compound; space group; system; functional; remark; defect formation energy [eV]
Ca6ZnAl; C2/m; Ca_Zn^0, pure-element reservoirs, 32-atom supercell; HSE; doubtful: it includes the strain energy of another functional's geometry; 0.76